Simulation summary

orthorhombic TaVO5 (Pmm2), sheared by +1.5% between the [010] and [001] axes / DFT-PBE / mean electron effective mass: 2.38 m_e
wurtzite AlN (P63mc), -1.5% uniaxial strain along [11-20] / DFT-PBE / mean electron effective mass: 0.30 m_e
wurtzite aluminum monophosphide (P63mc), -3.6% (11-20) biaxial strain / WC / mean electron effective mass: 0.33 m_e
trigonal CdSiCS (P3m1), uniaxial [0001] strain of -1.5%, laterally clamped / DFT-PBEsol / mean electron effective mass: 0.32 m_e
monoclinic Rb2Y2S3O (Pm) / DFT-r2SCAN (remark: doubtful) / mean electron effective mass: 0.61 m_e
monoclinic Ge2Si3 (Cm), at 1 GPa / DFT-PBE / mean electron effective mass: 0.23 m_e
hexagonal carborundum (P63mc), +1.6% (0001) biaxial strain / GFN1-xTB (tight binding) / mean electron effective mass: 0.59 m_e; vs observed: unstrained SiC (alpha, wurtzite, P63mc): electron mass = 0.6 m_e (300 K)
rhombohedral MgZnO2 (R-3m), -2% (0001) biaxial strain / mBJ / mean electron effective mass: 0.40 m_e
rhombohedral LiYPCl (R3m), +0.75% (0001) biaxial strain / r2SCAN+rVV10 / mean electron effective mass: 0.82 m_e
C5Si (P3m1), +1.5% biaxial strain in the (0001) plane / DFT-r2SCAN / mean electron effective mass: 0.42 m_e
Sc3In2N5 (C2/m), +1% uniaxial strain along [001] / DFT-PBEsol (remark: doubtful: the differences between the cells may be largely numerical noise or rounding) / mean electron effective mass: 0.51 m_e
rhombohedral Ge2SiN4 (R3m), -0.75% (0001) biaxial strain / PBE+D3 / mean electron effective mass: 0.37 m_e